DFT results

La5Ni5Zn2 in C2/m by r2SCAN → La 5d partial density of states at the Fermi level per eV per La atom 0.67, La 4f partial density of states at the Fermi level per eV per La atom 0.076, Ni 3d partial density of states at the Fermi level per eV per Ni atom 0.27, Zn 3d partial density of states at the Fermi level per eV per Zn atom 0.009
rhombohedral V3Cr3Sn2 in R32, #155 by r2SCAN → density of electronic states at εF 0.34 per eV per atom